Within MS-B86bl, the (110) surface of Hf4TiN5 (I4/m) (5.0 Å film) (remark: doubtful: it includes the strain energy of another functional's geometry) is found to have a surface energy σ of 2.18 J m-2. Within GGA-PBEsol, the (110) facet of BaZn (Pm3̄m) (22.6 Å thick layer) is found to have a surface energy σ of 0.54 J m-2. The (100) facet of TaGeSb (P4/nmm) (5.6 Å thick layer) was studied in r²SCAN+SOC (remark: doubtful: it includes the strain energy of another functional's geometry), where its surface energy σ equals 1.63 J m-2. The (10-10) surface of LiOsF6 (R-3) (4.6 Å film) was studied in WC (remark: doubtful: it includes the strain energy of another functional's geometry), where its surface energy σ equals 0.13 J m-2.